DFT results

Task: estimate the RPBE//rev-vdW-DF2 result for RuCl3* → RuCl2* + Cl* on the Al-terminated RuAl(100) surface (remark: a bond is so stretched that an adsorbate may be little more than its pieces; the top lies below the separated reactants or products).
Answer: activation energy from the adsorbed reactant -0.01 eV

Task: estimate the r2SCAN result for heavily doped InAs (F-43m) with 3.7% substitution of As by C ([C] = 6.6×10²⁰ cm⁻³) (periodic dopant array, charge state q = 0, cell fixed to the undoped r2SCAN+rVV10 lattice, no SOC) (remark: not checked against measurements).
Answer: number of free holes contributed by each dopant atom 1

Q: What does ωB97M-V//ωB97X-D3(BJ) give for the gas-phase dissociation GeH2(NHMe2)⁺ → GeH2⁺ (as loosely held pieces) + HNMe2 (remark: not checked against measurements)?
A: The 0 K dissociation energy is 2.81 eV.

Q: What does HSE06 on r2SCAN geometries give for an O atom (bonded to 3 In and 1 Ga; to 3 In without the defect; 2.45 Å from the defect) at an O vacancy (charge +2; the missing O was bonded to 1 In, 1 Ga and 1 Zn; nearest metals Ga at 2.1 Å, In at 2.5 Å, Zn at 2.5 Å, In at 3.3 Å and Ga at 3.4 Å) in amorphous InGaZnO4 of low density (4.75 g/cm³) (remark: such values missed their lab check; a learned potential made the glass)?
A: The ¹⁷O quadrupole coupling C_Q (eQV_zz/h) is 2.22 MHz.

Q: What does harmonic transition-state theory on rev-vdW-DF2 give for the reaction O2* → 2 O* on Ru/Si-terminated CsCl-type RuSi(110) (remark: this method missed its lab check on barriers; it probably has a faster way to split; no saddle was found on the path)?
A: The 200 °C forward rate constant, log10(k/s⁻¹) is 13.0, the 300 °C forward rate constant, log10(k/s⁻¹) is 13.1, the 400 °C forward rate constant, log10(k/s⁻¹) is 13.1, the log10 of the reverse rate constant in s⁻¹ at 300 °C, per site at unit coverages is -18.8 and the log10 of the reaction probability per gas-surface collision at 300 °C is 0.0.

Task: estimate the rev-vdW-DF2 result for the reaction Ir(C2H4)2Cp(g) + 1/4 CH3OH(g) → Ir(s) + CpH(g) + 2 C2H4(g) + 1/4 CO(g) (remark: this method missed its lab check, putting depositions too far uphill).
Answer: electronic energy of reaction 0.31 eV, ΔG at 200 °C with each gas at 1 bar -1.35 eV, ΔG at 300 °C with each gas at 1 bar -1.67 eV and ΔG at 400 °C with each gas at 1 bar -1.98 eV

Q: What does r2SCAN+rVV10 give for an α-PbO2-type TiO2 supercell of 8 formula units with 1 Ti replaced by Sc and another 1 by Sb (lowest in energy of the arrangements tried, cell shape and volume relaxed, space group C2) (remark: not checked against measurements; the α-PbO2-type cell's phonons weren't tested)?
A: The shortest lattice parameter is 4.587 Å, the second-longest lattice constant is 4.958 Å, the longest lattice parameter is 5.552 Å, the V_f.u. is 31.57 Å³ and the maximum displacement from an ideal lattice site is 0.16 Å.

Q: What does r2SCAN + Landauer transport give for Al at the Σ5 (310)[001] symmetric tilt grain boundary in fcc Cu (substitutional at Cu site, 1.24 solute atoms/nm²) (remark: this method missed its lab check on pure metals' clean boundaries; may not be converged)?
A: The added area-specific resistance vs. the undoped boundary is -0.017 fΩ m², the Sharvin-corrected specific resistance is 0.136 fΩ m², the mean electron reflection probability is 13.5 % and the Landauer–Büttiker conductance per unit area is 0.9914 ×10¹⁵ S/m².

Q: What does LDA give for the perovskite compound SrTiO3 ((110) film at +2% biaxial strain, space group Cc, pseudocubic axes a ≤ b) (remark: the same calculation in PBEsol on the r2SCAN+rVV10 structure missed its lab check; its symmetry isn't settled)?
A: The high-frequency dielectric constant along a is 6.19, the high-frequency dielectric constant along b is 6.19 and the optical-frequency dielectric constant for E ∥ c is 6.01.

Task: estimate the HSE06 ΔSCF on r2SCAN geometries result for an O atom (neighbours Ga at 1.87 Å (which has 4 O), Zn at 1.91 Å (5 O), In at 2.13 Å (4 O), Zn at 2.16 Å (3 O); 2.5 Å from the defect) at interstitial H (charge -1; as H on metal; nearest metals Zn at 1.7 Å, Zn at 1.9 Å, In at 2.2 Å, Zn at 2.7 Å and Ga at 3.5 Å) in a-In–Ga–Zn–O with cation ratio In:Ga:Zn = 1:1:2 (remark: not checked against measurements; a learned potential made the glass; usually not the lowest form at this charge; without the cell's charged background, about 0.2 eV higher per unit of positive charge).
Answer: O 1s BE shift vs. mean O BE of the defect-free film 0.22 eV

Task: estimate the ωB97M-V//ωB97X-D3(BJ) result for gaseous PbF2 (name: lead difluoride).
Answer: Pb 6p component of the MO hosting the attached electron after geometry relaxation of the anion 91 %, F 2p component of the MO hosting the attached electron after geometry relaxation of the anion 6 % and excess-electron orbital RMS radius (optimised anion) 2.2 Å

Task: estimate the PBE0-D3(BJ) result for the gas-phase reaction GeCl4(OMe2) → GeCl4 + Me2O (remark: not checked against measurements; a ligand is only loosely held).
Answer: bond-breaking enthalpy at 298 K 12.5 kJ/mol and reaction entropy at 298 K and 1 bar 126 J/(mol K)

Q: What does r2SCAN-D4//ωB97X-D3(BJ) give for cleavage of the CF2ClCF2–Cl bond in gas-phase CF2ClCF2Cl (parent molecule: 1,2-dichlorotetrafluoroethane) (remark: not checked against measurements)?
A: The bond dissociation energy at 0 K is 3.43 eV.

Task: estimate the RPBE + dilute-defect thermodynamics result for titanium monosilicide (#62) (0.2 at.% Ti-rich) (remark: the same calculation in r2SCAN missed its lab check on diffusion in compounds; a lower path may exist).
Answer: effective activation energy for diffusion along c via the Si antisite-vacancy pair at 300 °C (formation + migration) 12.24 eV and effective activation energy for diffusion along c via the Ti antisite-vacancy pair at 300 °C (formation + migration) 2.74 eV

Task: estimate the rev-vdW-DF2 result for the sublimation 1/2 Zn2(S2CNEt2)4(s) → ZnC10H20N2S4(g) (crystalline molecular solid, P21/c symmetry, primitive-cell Z = 2) (remark: this method missed its lab check on differences between like compounds).
Answer: zero-point energy contribution to the sublimation enthalpy -3.6 kJ/mol

Q: What does r2SCAN molecular dynamics give for one impact of a neutral 8 eV He atom on adsorbate-free W(100) (0° off-normal, 0 K slab, initial line of flight 0.93 Å from W in the top layer and 1.44 Å from W at z = 1.5 Å, depth z positive into the slab from the outermost host atom) (remark: one trajectory, not a mean)?
A: The projectile kinetic energy at 19.6 fs is 5.65 eV, the projectile kinetic energy at 23.6 fs is 4.89 eV, the projectile kinetic energy at 32 fs is 6.63 eV, the projectile kinetic energy at 39.1 fs is 7.28 eV, the projectile kinetic energy at 42.5 fs is 7.44 eV and the projectile kinetic energy at 49.4 fs is 7.58 eV.